DFT results

amorphous indium gallium zinc oxide (In:Ga:Zn = 3:1:1 in atomic ratio) with interstitial chlorine, site average, E<sub>F</sub> at the conduction-band edge, referenced to ½Cl<sub>2</sub> | DFT-HSE06 (remark: a learned potential made the glass; not checked against measurements) | charged-state formation energy (q = -1) -0.44 eV
Ga on Ge's site in free-standing monolayer GeS (puckered) | r²SCAN+rVV10 + SOC (remark: such values missed their lab check) | charge-state transition level (1+/0) referenced to the VBM 0.39 eV | donor ionization energy (1+/0) 1.57 eV | vacuum-referenced (+1/0) charge transition level -4.95 eV | acceptor ionization energy (0/1−) 1.21 eV | charge-state transition level (0/1−) under the CBM 0.75 eV | vacuum-referenced (0/-1) charge transition level -4.13 eV
amorphous In-Zn oxide (In:Zn = 1:3), O atom (bonded to 2 In and 2 Zn at 2.07 to 2.24 Å), defect-free, quenched sample 2 | HSE06 on r²SCAN geometries (remark: such values missed their lab check; a learned potential made the glass) | ¹⁷O quadrupole coupling constant (C_Q) -2.14 MHz
W substituting for one Si atom at a depth of 4.2 Å in Si-terminated TaSi<sub>2</sub>(10-12) | RPBE on rescaled rev-vdW-DF2 geometries (remark: the same calculation in rev-vdW-DF2 missed its lab check on pure metals) | ΔE<sub>sub</sub> (W from W(s), Si to Si(s)) 2.27 eV
O-vacancy defect near the interface between SiO<sub>2</sub> and Si(001), 0.0 Å into the Si from interface 1, total charge 0, reaction: Si-Si + H2O → Si-OH + H-Si | DFT-r2SCAN (remark: one path at one site in one model; may include a change elsewhere in the stack; an end point may not be fully relaxed; only H's modes are counted, with one too many at the saddle; not checked against measurements) | ZPE correction to the forward barrier (H) -0.114 eV | ZPE correction to the forward barrier (D) -0.081 eV | zero-point energy correction to the reverse barrier for hydrogen -0.023 eV | ZPE correction to the reverse activation energy (D) -0.016 eV | ZPE correction to the reaction energy (H) -0.092 eV | zero-point vibrational energy (ZPVE) correction to the energy of reaction, deuterium case -0.065 eV
otherwise uncovered (10-10) GaN at a lateral lattice strain of +3.0%, reaction NH3(g) + CH3* → NH2* + CH4(g) (exchange with a surface group; the molecule's H atom bonds to the surface group's C atom, and the rest of the molecule stays on the surface) at a surface Ga atom, with an H-terminated N neighbour, 1.40 nm² supercell | ωB97M-V//r²SCAN+rVV10 (remark: not checked against measurements) | ΔE‡ (from the adsorbed state) 1.77 eV | E<sub>TS</sub> relative to separated reactants 0.20 eV | reverse reaction barrier relative to the adsorbed product state 0.43 eV | overall reaction barrier, maximum energy rise from any state to a subsequent state, including product desorption 1.77 eV
amorphous MoO3 with 4.1 OH per nm² (a model of molybdenum's native oxide), tris(acetylacetonato)ruthenium adsorbed, 1.46 nm² cell | r²SCAN+rVV10 (remark: an electron probably moves on adsorption; one patch of a glass that a learned potential made; the adsorbed molecule is an ion) | nearest-neighbour distance from the molecule's C to surface O 2.74 Å | Bader net charge of the adsorbate 0.98 e
gaseous La(vinyl)2, name: divinyllanthanum | ωB97M-V//ωB97X-D3(BJ) (remark: not checked against measurements) | electron affinity (adiabatic) 0.62 eV
gaseous RuOF4, name: tetrafluorooxoruthenium | ωB97M-V//ωB97X-D3(BJ) (remark: not checked against measurements) | adiabatic ionization energy (AIE) 12.21 eV | EA (vertical) 3.56 eV
underdense amorphous InGaZnO<sub>4</sub> of density 5.53 g/cm³, Zn atom (bonded to 4 O; 2.65 Å from the defect) at an O vacancy holding two H (charge +2; as one H on metal and a hydroxyl; the missing O was bonded to 2 In, 1 Ga and 1 Zn; nearest metals Ga at 1.7 Å, Zn at 2.0 Å, In at 2.6 Å, In at 2.9 Å and Ga at 3.1 Å) | LAK on r²SCAN geometries (remark: such values missed their lab check; a learned potential made the glass) | C_Q (e²qQ/h) of ⁶⁷Zn 20.7 MHz
disordered RuO2 layer on Ru(0001), with 3.8 OH per nm² (a model of ruthenium's native oxide), MoCl5 adsorbed on a full inhibitor layer of acetic acid (bound by AcOH + OH* → C2H3O2* + H2O; 3.8 per nm²), 1.57 nm² cell, gas at 10 Pa | transition-state theory on r²SCAN+rVV10 (remark: not checked against measurements; its electronic state is in doubt; one patch of a glass that a learned potential made; with estimated vibrations) | common logarithm of the fraction of sites occupied by the intact molecule at equilibrium at 400 °C, disregarding reactions -4.0
amorphous indium gallium zinc oxide with an atomic ratio of In:Ga:Zn = 5:1:6, O atom (bonded to 4 In; 3.82 Å from the defect) at an O vacancy holding two H (charge 0; as two H on metals; the missing O was bonded to 1 In, 1 Ga and 1 Zn; nearest metals Zn at 1.9 Å, Ga at 1.9 Å, In at 2.3 Å, Zn at 3.4 Å and Zn at 3.5 Å) | LAK on r²SCAN geometries (remark: such values missed their lab check; a learned potential made the glass) | ¹⁷O quadrupole coupling constant (C_Q) 1.84 MHz